Computed values

When Ta4GaSi [#97] (on the lattice of Zr4GaSi) is calculated with DFT (r2SCAN), the mean distance to the closest neighbouring atom is 2.788 angstrom and the mean Ta-site bond distance (CN = 15) is 3.241 angstrom.
When Be4IrIn [#216] (on the lattice of Be4IrAl) is calculated with DFT (r2SCAN), the mean distance to the closest neighbouring atom is 2.267 angstrom and the mean In-site bond distance (CN = 16) is 2.556 angstrom.
When InGaS2 [P21/m] (+2.4% biaxial strain in the (010) plane, other dimensions held) is calculated with hybrid DFT (HSE06), the mean distance to the closest neighbouring atom is 2.379 angstrom, the shortest Ga–neighbor distance in the first coordination shell is 2.197 angstrom and the longest Ga–X distance (X = first-shell neighbor) is 2.369 angstrom.
We ran DFT (r2SCAN) on Ni3AuSn2 [#191] (on the lattice of Ni3InSn2) and found that its mean distance to the closest neighbouring atom is 2.612 angstrom and its mean Au-site bond distance (CN = 6) is 2.639 angstrom.
When Pd2Ga3 [#164] (on the lattice of Pd2Al3) is calculated with DFT (r2SCAN), the mean distance to the closest neighbouring atom is 2.518 angstrom and the average first-shell bond length around the Ga site is 2.750 angstrom.
When Pt3CdO6 [#65] (on the lattice of Pt3ZnO6) is calculated with DFT (r2SCAN), the mean distance to the closest neighbouring atom is 2.000 angstrom and the mean Cd-site bond distance (CN = 8) is 2.347 angstrom.
We ran hybrid DFT (HSE06) on H4NF [#215] (+4.5% shear strain between [110] and [001]) and found that its mean distance to the closest neighbouring atom is 1.149 angstrom, its shortest N–neighbor distance in the first coordination shell is 1.029 angstrom and its longest N–X distance (X = first-shell neighbor) is 1.039 angstrom.
We ran hybrid DFT (HSE06) on LaZnPO [#166] (-4.5% uniaxial strain along [11-20], other dimensions held) and found that its mean distance to the closest neighbouring atom is 2.370 angstrom, its shortest Zn–neighbor distance in the first coordination shell is 2.379 angstrom and its longest Zn–X distance (X = first-shell neighbor) is 2.521 angstrom.
We ran DFT (r2SCAN) on Cs3AgTe [#176] (-1.5% uniaxial strain along [0001], other dimensions held) and found that its mean distance to the closest neighbouring atom is 3.429 angstrom, its shortest Cs–neighbor distance in the first coordination shell is 3.497 angstrom and its longest Cs–X distance (X = first-shell neighbor) is 3.928 angstrom.
We ran DFT (PBEsol) on Au5Ni [#123] (on the lattice of Pt5Ni) and found that its mean distance to the closest neighbouring atom is 2.645 angstrom and its mean Au-site bond distance (CN = 12) is 2.749 angstrom.
We ran DFT (r2SCAN) on RbNaCdF6 [#149] (+4.5% shear strain between [11-20] and [0001]) and found that its mean distance to the closest neighbouring atom is 2.155 angstrom and its longest F–X distance (X = first-shell neighbor) is 2.291 angstrom.
We ran DFT (r2SCAN) on ZnCdI4 [#17] (on the lattice of ZnCdAt4) and found that its mean distance to the closest neighbouring atom is 2.701 angstrom and its mean I-site bond distance (CN = 2) is 2.733 angstrom.
When BaCu2As2 [#129] (on the lattice of BaCu2Sb2) is calculated with DFT (PBEsol), the mean distance to the closest neighbouring atom is 2.768 angstrom and the average first-shell bond length around the As site is 2.634 angstrom.
We ran DFT (PBEsol) on rock-salt VC (+1.12% shear strain between [110] and [001]) and found that its mean distance to the closest neighbouring atom is 2.058 angstrom, its shortest V–neighbor distance in the first coordination shell is 2.058 angstrom and its longest V–X distance (X = first-shell neighbor) is 2.058 angstrom.
We ran DFT (r2SCAN) on Rh5Ni [#123] (+2% uniaxial strain along [001], other dimensions held) and found that its mean distance to the closest neighbouring atom is 2.632 angstrom, its shortest Ni–neighbor distance in the first coordination shell is 2.585 angstrom and its longest Ni–X distance (X = first-shell neighbor) is 2.679 angstrom.
We ran DFT (r2SCAN) on LiCa2AsO [#123] (on the lattice of LiCa2PO) and found that its mean distance to the closest neighbouring atom is 2.342 angstrom and its mean As-site bond distance (CN = 12) is 3.139 angstrom.
When rhombohedral perovskite LaGaO3 (-3% uniaxial strain along [0001], other dimensions held) is calculated with DFT (r2SCAN), the mean distance to the closest neighbouring atom is 2.053 angstrom, the shortest Ga–neighbor distance in the first coordination shell is 1.961 angstrom and the longest Ga–X distance (X = first-shell neighbor) is 1.961 angstrom.
We ran DFT (r2SCAN) on wurtzite AlAs (-3.6% uniaxial strain along [0001], other dimensions held) and found that its mean distance to the closest neighbouring atom is 2.415 angstrom, its shortest As–neighbor distance in the first coordination shell is 2.415 angstrom and its longest As–X distance (X = first-shell neighbor) is 2.434 angstrom.
We ran DFT (r2SCAN) on InAl3Sb2As2 [#8] (+1.6% biaxial strain in the (010) plane, other dimensions held) and found that its mean distance to the closest neighbouring atom is 2.584 angstrom, its shortest Sb–neighbor distance in the first coordination shell is 2.629 angstrom and its longest Sb–X distance (X = first-shell neighbor) is 2.776 angstrom.
When Ti4Al3 [#191] (+1.5% shear strain between [1-100] and [0001]) is calculated with DFT (r2SCAN), the mean distance to the closest neighbouring atom is 2.569 angstrom, the shortest Al–neighbor distance in the first coordination shell is 2.574 angstrom and the longest Al–X distance (X = first-shell neighbor) is 2.909 angstrom.
When Fr6H2BrCl3 [Cm] (+3% biaxial strain in the (100) plane, other dimensions held) is calculated with DFT (r2SCAN), the mean distance to the closest neighbouring atom is 3.523 angstrom, the shortest Cl–neighbor distance in the first coordination shell is 3.600 angstrom and the longest Cl–X distance (X = first-shell neighbor) is 3.647 angstrom.
When CsRb3Cl8 [#8] (on the lattice of CsRb3Br8) is calculated with DFT (PBEsol), the mean distance to the closest neighbouring atom is 2.763 angstrom and the average first-shell bond length around the Cl site is 2.485 angstrom.
When Na2TlInF6 [#146] (+1.5% shear strain between [0001] and [11-20]) is calculated with DFT (r2SCAN), the mean distance to the closest neighbouring atom is 2.174 angstrom, the shortest In–neighbor distance in the first coordination shell is 2.078 angstrom and the longest In–X distance (X = first-shell neighbor) is 2.107 angstrom.
We ran DFT (r2SCAN) on Ba2LuPO6 [#225] and found that its mean distance to the closest neighbouring atom is 2.016 angstrom, its length of lattice vector a is 7.965 angstrom and its mean P-site bond distance (CN = 6) is 1.754 angstrom.